[r²SCAN] La2Pd6As3 [P-62m]: unsigned quadrupole coupling constant (QCC) of As = 18.3 MHz, max. NQR freq. (As) = 9.89 MHz